the first transition state in the aqueous cleavage of the Si-N bond of Si(NHSiH3)2(NH2)-NH2 (a cluster model of silicon nitride) by two HF, 3 further explicit waters, etchant at 1 mol/L, its parts already together, associative path; at this point: Si-F forms and H transfer by B3LYP-D4/C-PCM → Si-N bond distance (bond to the leaving group) 1.867 Å, magnitude of the imaginary wavenumber 68 1/cm, interatomic distance r(Si-F) for the developing bond 2.565 Å, ∠(incoming group···central atom–leaving group) 172 degrees
first intermediate on the reaction profile for Si-N bond breaking in water with HF as the etchant (SiCN represented by the SiF<sub>3</sub>-NHCH<sub>3</sub> cluster), 3 further explicit waters, etchant at 1 mol/L, associative path; at this point: adduct by B3LYP-D4/C-PCM → Si-N bond distance (bond to the leaving group) 1.732 Å
second transition state in the aqueous cleavage of the Si-N bond of SiF2-NH in the ring SiF2NH(SiH2NH)3 (a cluster model of silicon nitride) by acid hydrolysis with H3O⁺, 3 further explicit waters, etchant at 1 mol/L, associative path; at this point: H transfer by B3LYP-D4/C-PCM → Si-N bond distance (bond to the leaving group) 1.867 Å, magnitude of the imaginary wavenumber 476 1/cm
second saddle point on the aqueous OH⁻/N(CH<sub>3</sub>)<sub>4</sub>⁺ cleavage path of the Si-N bond of Si(CH<sub>3</sub>)<sub>2</sub>(NH<sub>2</sub>)-NHSiH<sub>3</sub> (cluster model of SiCN), OH⁻ attacking, 3 further explicit waters, etchant at 1 mol/L, its parts already together, associative path; at this point: Si-N breaks and H transfer by B3LYP-D4/C-PCM → Si-N bond distance (bond to the leaving group) 2.131 Å, magnitude of the imaginary wavenumber 1072 1/cm
the fourth transition state in the aqueous cleavage of the Si-N bond of Si(OH)F2-NHSiH3 (a cluster model of silicon nitride) by F⁻ with NH4⁺, 3 further explicit waters, etchant at 1 mol/L, its parts already together, associative path; at this point: Si-N breaks by B3LYP-D4/C-PCM → Si-N bond distance (bond to the leaving group) 2.318 Å, magnitude of the imaginary wavenumber 171 1/cm
TS3 (Si–N bond cleavage, Si nitride model cluster Si(NHSiH<sub>3</sub>)(NH<sub>2</sub>)<sub>2</sub>-NHSiH<sub>3</sub>, aqueous H<sub>2</sub>PO<sub>4</sub>⁻ etchant), 3 further explicit waters, etchant at 1 mol/L, associative path; at this point: Si-N breaks by B3LYP-D4/C-PCM → Si-N bond distance (bond to the leaving group) 2.637 Å, magnitude of the imaginary wavenumber 107 1/cm
first saddle point for H<sub>3</sub>O⁺ acid hydrolysis of the Si-N bond of Si(OH)<sub>3</sub>-NHSiH<sub>3</sub>, a cluster model of silicon nitride, in water, 1 further explicit water, etchant at 1 mol/L, associative path; at this point: Si-O forms by B3LYP-D4/C-PCM → Si-N bond distance (bond to the leaving group) 1.864 Å, magnitude of the imaginary wavenumber 103 1/cm, interatomic distance r(Si-O) for the developing bond 2.384 Å, ∠(incoming group···central atom–leaving group) 178 degrees
the gas-phase ligand exchange SiH(N(CH3)2)3 + Si2H6 → SiH2(N(CH3)2)2 + CH3N(CH3)SiH2SiH3 by ωB97X-D3(BJ) → bond length r(Si–N) (reactant 1, reacting bond) 1.72 Å, MBO(Si–N) for the reacting bond in the first reactant 1.14, net charge on the Si atom in reactant 1 by Hirshfeld partitioning 0.41 e, bond distance d(Si–H) (reactant 2, reacting bond) 1.49 Å, Mayer bond index for the Si-H bond that reacts in the second reactant 0.95, Hirshfeld charge of the reacting Si atom in the second reactant 0.2 e
third intermediate in the aqueous cleavage of the Si-N bond of Si(OH)-NH at a corner of the cage Si4(NH)6, whose other corners bear H (a cluster model of silicon nitride) by H3PO4, 3 further explicit waters, etchant at 1 mol/L, associative path; at this point: adduct by B3LYP-D4/C-PCM → Si-N bond distance (bond to the leaving group) 1.732 Å
sixth transition state in the aqueous cleavage of the Si-N bond of Si(OSiH3)(NH2)2-NHSiH3 (a cluster model of silicon oxynitride) by H2F3⁻, 3 further explicit waters, etchant at 1 mol/L, associative path; at this point: Si-N breaks by B3LYP-D4/C-PCM → Si-N bond distance (bond to the leaving group) 2.992 Å, magnitude of the imaginary wavenumber 52 1/cm
the intermediate in the aqueous cleavage of the Si-N bond of Si(OPO(OH)2)(OH)2-NHSiH3 (a cluster model of nitride in phosphoric acid) by water (helped by NH3), 3 further explicit waters, etchant at 1 mol/L, associative path; at this point: adduct by B3LYP-D4/C-PCM → Si-N bond distance (bond to the leaving group) 2.039 Å
the second intermediate in the aqueous cleavage of the Si-N bond of Si(NH2)F2-N(SiH3)2 (a cluster model of silicon nitride) by water (helped by NH3), 3 further explicit waters, etchant at 1 mol/L, associative path; at this point: adduct by B3LYP-D4/C-PCM → Si-N bond distance (bond to the leaving group) 1.759 Å, Si–O distance to the incoming group 1.692 Å, ∠(new ligand–central atom–leaving group) 118 degrees
TS4 for the aqueous cleavage of the Si-N bond in the SiF<sub>3</sub>-NHSiH<sub>3</sub> cluster model of silicon nitride by HF<sub>2</sub>⁻, 6 further explicit waters, etchant at 1 mol/L, associative path; at this point: Si-F forms by B3LYP-D4/C-PCM → Si-N bond distance (bond to the leaving group) 1.909 Å, magnitude of the imaginary wavenumber 82 1/cm, interatomic distance r(Si-F) for the developing bond 2.547 Å, ∠(incoming group···central atom–leaving group) 75 degrees
transition state of the second step of aqueous silicon–nitrogen bond cleavage by HF in the silicon nitride model compound Si(NH<sub>2</sub>)<sub>2</sub>(OH)–NHSiH<sub>3</sub>, 1 further explicit water, etchant at 1 mol/L, associative path; at this point: 2 H transfers by B3LYP-D4/C-PCM → Si-N bond distance (bond to the leaving group) 1.921 Å, magnitude of the imaginary wavenumber 531 1/cm
TS3 (Si–N bond cleavage, Si nitride model cluster Si(NH<sub>2</sub>)<sub>3</sub>-NH<sub>2</sub>, aqueous OH⁻ etchant), 6 further explicit waters, etchant at 1 mol/L, associative path; at this point: Si-N breaks and H transfer by B3LYP-D4/C-PCM → Si-N bond distance (bond to the leaving group) 2.445 Å, magnitude of the imaginary wavenumber 154 1/cm
third intermediate in the aqueous cleavage of the Si-N bond of Si(NH2)(OH)2-N(SiH3)2 (a cluster model of silicon nitride) by HF2⁻ with NH4⁺, 3 further explicit waters, etchant at 1 mol/L, its parts already together, associative path; at this point: adduct by B3LYP-D4/C-PCM → Si-N bond distance (bond to the leaving group) 1.999 Å
fourth transition state in the aqueous cleavage of the Si-N bond of Si(CH3)(NH2)2-NHSiH3 (a cluster model of SiCN) by HF2⁻ with NH4⁺, 3 further explicit waters, etchant at 1 mol/L, its parts already together, associative path; at this point: H transfer by B3LYP-D4/C-PCM → Si-N bond distance (bond to the leaving group) 1.915 Å, magnitude of the imaginary wavenumber 976 1/cm
first transition state in the aqueous cleavage of the Si-N bond of Si(CH3)(OH)2-NHSiH3 (a cluster model of SiCN) by F⁻ with NH4⁺, 3 further explicit waters, etchant at 1 mol/L, its parts already together, associative path; at this point: Si-F forms by B3LYP-D4/C-PCM → Si-N bond distance (bond to the leaving group) 1.720 Å, magnitude of the imaginary wavenumber 119 1/cm, interatomic distance r(Si-F) for the developing bond 2.327 Å, ∠(incoming group···central atom–leaving group) 77 degrees
the third transition state in the aqueous cleavage of the Si-N bond of Si(OH)2F-NHSiH3 (a cluster model of silicon nitride) by water (helped by NH3), 3 further explicit waters, etchant at 1 mol/L, associative path; at this point: Si-N breaks by B3LYP-D4/C-PCM → Si-N bond distance (bond to the leaving group) 2.393 Å, magnitude of the imaginary wavenumber 173 1/cm
the second intermediate in the aqueous cleavage of the Si-N bond of Si(NH2)2F-NHSiH3 (a cluster model of silicon nitride) by OH⁻, 6 further explicit waters, etchant at 1 mol/L, associative path; at this point: adduct by B3LYP-D4/C-PCM → Si-N bond distance (bond to the leaving group) 2.068 Å, Si–O distance to the incoming group 1.661 Å, ∠(new ligand–central atom–leaving group) 85 degrees
sixth transition state in the aqueous cleavage of the Si-N bond of Si(NH2)2-NH in the ring Si(NH2)2NH(SiH2NH)3 (a cluster model of silicon nitride) by water (helped by H3PO4), 3 further explicit waters, etchant at 1 mol/L, associative path; at this point: H transfer by B3LYP-D4/C-PCM → Si-N bond distance (bond to the leaving group) 1.801 Å, magnitude of the imaginary wavenumber 956 1/cm
first intermediate on the HF<sub>2</sub>⁻ route, with NH<sub>4</sub>⁺, for aqueous cleavage of the Si–N bond of Si(CH<sub>3</sub>)(NH<sub>2</sub>)<sub>2</sub>–NHSiH<sub>3</sub> (cluster model of SiCN), 3 further explicit waters, etchant at 1 mol/L, its parts already together, associative path; at this point: adduct by B3LYP-D4/C-PCM → Si-N bond distance (bond to the leaving group) 1.744 Å, Si–F distance to the incoming group 1.745 Å, ∠(new ligand–central atom–leaving group) 90 degrees
gas-phase silylation transition structure for Al(N(CH<sub>3</sub>)<sub>2</sub>)3 + Si<sub>2</sub>H<sub>6</sub> → Al(N(CH<sub>3</sub>)<sub>2</sub>)2(SiH<sub>3</sub>) + SiH<sub>3</sub>N(CH<sub>3</sub>)<sub>2</sub>, singlet pathway by ωB97X-D3(BJ) → Si···N separation in the nascent bond 1.96 Å, BO_Mayer(Si–N) of the forming bond 0.60
transition state of the gas-phase protolysis Si(CH3)3(N(CH3)2) + CH3SH → Si(CH3)3(SCH3) + HN(CH3)2, singlet pathway by ωB97X-D3(BJ) → breaking Si–N bond length 1.93 Å, MBO of the breaking Si–N bond 0.70, breaking H–S bond length 2.07 Å, MBO of the breaking H–S bond 0.24, Si···S separation in the nascent bond 2.67 Å, BO_Mayer(Si–S) of the forming bond 0.54